First-principles data

am-Ga<sub>2</sub>O<sub>3</sub>, Ga atom (bonded to 4 O; 2.72 Å from the defect) at interstitial H (charge -1; as H on metal; nearest metals Ga at 1.6 Å, Ga at 2.0 Å, Ga at 2.7 Å, Ga at 2.8 Å and Ga at 3.2 Å) / DFT-r2SCAN (remark: not checked against measurements; a learned potential made the glass; usually not the lowest form at this charge; without the cell's charged background, about 0.2 eV higher per unit of positive charge; with the core hole its sign may differ) / initial-state Ga 1s binding-energy shift (relative to its element's mean in the defect-free film) -0.06 eV / initial-state Ga 1s binding-energy shift (relative to the same atom without the defect) -0.24 eV
amorphous In-Zn-O with In:Zn = 1:2, Zn atom (bonded to 4 O; 3.85 Å from the defect) at an O vacancy (charge 0; the missing O was bonded to 1 In and 3 Zn; nearest metals In at 1.3 Å, Zn at 1.7 Å, Zn at 2.4 Å, Zn at 2.6 Å and Zn at 3.5 Å) / DFT-r2SCAN (remark: not checked against measurements; a learned potential made the glass; with the core hole its sign may differ) / initial-state Zn 1s binding-energy shift (relative to its element's mean in the defect-free film) -0.34 eV / initial-state Zn 1s binding-energy shift (relative to the same atom without the defect) -0.13 eV
a-In–Ga–Zn–O with cation ratio In:Ga:Zn = 1:1:4, O atom (bonded to 3 Zn at 1.91 to 1.94 Å), defect-free, quenched sample 2 / HSE06 on r2SCAN geometries (remark: such values missed their lab check; a learned potential made the glass) / quadrupole coupling C_Q of ¹⁷O -4.04 MHz
surface step TaHBr<sub>4</sub>* + H* ⟶ TaBr<sub>4</sub>* + H<sub>2</sub>* on Al<sub>3</sub>Ta(110) terminated by Al / RPBE//rev-vdW-DF2 / activation barrier from the separately adsorbed reactants 1.21 eV
hydrogen-decorated oxygen vacancy close to the a-Al<sub>2</sub>O<sub>3</sub>/bixbyite-In<sub>2</sub>O<sub>3</sub>(001) interface, 2.4 Å into the bixbyite In2O3 from interface 1 / TASK (remark: one site in one model; the passivant doesn't stay bonded at the defect; its depth differs with its charge; the same calculation in HSE06 missed its lab check) / transition level above valence band of bixbyite In2O3 (+3/+1) 1.58 eV
an isolated pair of neutral Ti and Tl atoms, lowest electronic state found, relative to the separate atoms / scalar-relativistic r2SCAN (remark: not checked against measurements) / interaction energy (0.3 Å apart) 9987.7 eV / interaction energy (0.35 Å apart) 6688.6 eV / interaction energy (0.4 Å apart) 4584.7 eV / interaction energy (0.45 Å apart) 3237.0 eV / interaction energy (0.5 Å apart) 2354.8 eV / interaction energy (0.6 Å apart) 1317.6 eV
gaseous WOBr4 / PBE0-D3(BJ) / W-O distance (centre to ligand) 1.661 Å / W-Br distance (centre to ligand) 2.441 Å / intrinsic atomic orbital charge on the central W 1.38 e / Bader charge on the central W 2.41 e
OH-terminated amorphous Al<sub>2</sub>O<sub>3</sub> (7.2 OH nm⁻²), reaction OH* + HexSH → C6H13S* + H2O (HexSH = hexanethiol), 1.11 nm² cell / r2SCAN+rVV10 (remark: not checked against measurements; one patch of a glass that a learned potential made; the product isn't quite the equation's; the slab has a lower form) / reaction energy (from the separated reactants to the separated products) -0.14 eV
reaction Ni(iPr-dad)2(g) + 2 SiH2Cl2(g) → NiSi(s) + SiCl2(g) + 2 CH3CN(g) + 5 C2H2(g) + 2 HCN(g) + 8 H2(g) + 2 HCl(g), iPr-dad: 1,4-diisopropyl-1,4-diazabutadiene / rev-vdW-DF2 (remark: this method missed its lab check, putting depositions too far uphill) / electronic reaction energy 21.77 eV / reaction free energy with each gas at 1 bar (200 °C) 7.29 eV / reaction free energy with each gas at 1 bar (300 °C) 4.78 eV / reaction free energy with each gas at 1 bar (400 °C) 2.25 eV
gas-phase dissociative electron attachment e⁻ + LaCl2(SMe) → LaCl(SMe)⁻ + Cl / CCSD(T)//ωB97X-D3(BJ) (remark: not checked against measurements; spin-contaminated) / thermochemical threshold energy at 0 K 4.08 eV
Ta/graphene (single adatom) / DFT-PBEsol (remark: the same calculation in r2SCAN+rVV10 missed its lab check on barriers) / hopping diffusion barrier in the easiest direction 0.755 eV
amorphous In-Zn-O with In:Zn = 1:3, 9 non-hydroxyl O atoms (those within 4 Å of the defect) at interstitial H (charge +1; as a hydroxyl; nearest metals Zn at 2.3 Å, In at 2.5 Å, Zn at 2.7 Å, Zn at 2.7 Å and Zn at 2.8 Å) / DFT-r2SCAN (remark: not checked against measurements; a learned potential made the glass; includes a lasting rearrangement of the glass; without the cell's charged background, about 0.2 eV higher per unit of positive charge) / mean initial-state O 1s binding-energy shift (relative to the same atoms without the defect) -0.11 eV
tetragonal (P42/nmc) Hf0.5Zr0.5O2 with Ga on 3.12% of the cation sites and Ta on 3.12% of the cation sites, stress-free, one quasi-random Hf15Zr15GaTaO64 cell / r2SCAN+rVV10 (remark: not checked against measurements) / shortest edge of the pseudocubic cell 5.058 Å / middle edge of the pseudocubic cell 5.059 Å / longest edge of the pseudocubic cell 5.197 Å
clean a-InGaZnO<sub>4</sub> slab, O atom (bonded to H and O; donating an H bond to O) of intact adsorbed H2O2, coverage 0.86 per nm² / HSE06 ΔSCF on r2SCAN+rVV10 geometries (remark: not checked against measurements; one small patch, and a learned potential made the glass; at best metastable, as a reacted form is lower; less sure, as electrons probably drifted into a level that the hole pulls down) / core-level O 1s binding-energy shift (relative to O bonded to H and O in gaseous H2O2) -1.95 eV
an isolated pair of neutral Cr and Ni atoms, lowest electronic state found, the interaction energy over the bare nuclei's repulsion / scalar-relativistic r2SCAN (remark: not checked against measurements) / screening function (0.25 Å apart) 0.190 / screening function (0.3 Å apart) 0.147 / screening function (0.35 Å apart) 0.116 / screening function (0.4 Å apart) 0.0943 / screening function (0.45 Å apart) 0.0747 / screening function (0.5 Å apart) 0.0578
α-cristobalite SiO2(101) with 4.9 single silanols per nm², reaction O-Si(nPr)(OMe)2* + H2O → O-Si(OH)(OMe)2* + C3H8 (co-reactant's ligand exchange; following O-H* + Si(nPr)(OMe)3 → O-Si(nPr)(OMe)2* + MeOH; the grafted Si is bonded to one O of the surface), 1.63 nm² cell / transition-state theory on r2SCAN+rVV10 (remark: this method missed its lab check on barriers; a higher saddle may lie on the way) / log10 of the rate of crossing the barrier in s⁻¹ (from the gas at 1 Torr, per free site, 100 °C) -20.1 / log10 of the rate of crossing the barrier in s⁻¹ (from the gas at 1 Torr, per free site, 200 °C) -15.5 / log10 of the rate of crossing the barrier in s⁻¹ (from the gas at 1 Torr, per free site, 300 °C) -12.4 / log10 of the rate of crossing the barrier in s⁻¹ (from the gas at 1 Torr, per free site, 400 °C) -10.2 / log10 of the rate constant of crossing the barrier in s⁻¹ (from the adsorbed state, 100 °C) -17.0 / log10 of the rate constant of crossing the barrier in s⁻¹ (from the adsorbed state, 200 °C) -10.8
symmetric Ti<sub>3</sub>AlC(001)/a-HfO<sub>2</sub>/Ti<sub>3</sub>AlC(001) capacitor structure, interface 2 / DFT-r2SCAN (remark: one small model of the interface; the same calculation in HSE06 failed its lab check) / electron barrier from the Fermi level to the oxide's CBM 0.61 eV
dissociative ionization of gaseous AsH<sub>2</sub>(NCO) to AsH<sub>2</sub>⁺ + NCO + 2e⁻ by electron impact / r2SCAN-D4//ωB97X-D3(BJ) (remark: not checked against measurements) / thermochemical threshold energy at 0 K 12.71 eV
molybdenite (molybdenum(IV) sulfide) in P6<sub>3</sub>/mmc, pair made of N at the S position and P at the S position, 2H polytype, at the measured lattice, charge 0, atom: P with 1 N at 2.02 Å and 3 Mo at 2.42 Å, part of the defect / DFT-r2SCAN / Bader charge of P (ground state) 0.01 e
dicobalt hexacarbonyl tert-butylacetylene adsorbed on Si(100)-(2×1), with one H on each dimer atom, coverage 0.42 per nm², intact / r2SCAN+rVV10 / deformation energy of the surface 0.01 eV / deformation energy of the adsorbate 0.03 eV / interaction energy of the deformed adsorbate and surface -0.63 eV / nonlocal dispersion term of the adsorption energy -0.51 eV
vanadium disilicide in P6<sub>2</sub>22, randomly placed Si atoms on V sites, 3.2 per 100 lattice sites, or 10% of the V sites / LDA on PBEsol geometries / density of states at the Fermi level 0.54 states/(eV atom)
Al(C<sub>2</sub>H<sub>5</sub>)Cl<sub>2</sub> adsorbate on γ-phase TiAl(110) with Al termination / r2SCAN+rVV10//rev-vdW-DF2 (remark: the same calculation in rev-vdW-DF2 missed its lab check; the slab's lower magnetic state isn't used) / adsorption energy (negative if bound) -1.94 eV / formation energy (against Al(s), CH4(g), HCl(g) and H2(g)) -2.60 eV
biaxially strained (+3.0%) clean Si(001)-(2×1), reaction C (adatom) + Si (top layer) → C (top layer) + Si (adatom) (an adatom's exchange into the top layer), 2.51 nm² cell / r2SCAN+rVV10 (remark: not checked against measurements; a bare dimer is flat rather than buckled in some state; on this stretched face a flat dimer may be lower) / reaction energy -0.30 eV / reaction energy (to the product, at the best site found) -0.35 eV
Ni at the Σ3 (112) symmetric tilt boundary with a [1-10] tilt axis in fcc copper, 1.6 solute atoms per nm² / DFT-r2SCAN (remark: this method missed its lab check; the solute's site lies off the boundary plane) / segregation energy from its most stable site in bulk Cu (negative if bound) (most stable site) -0.02 eV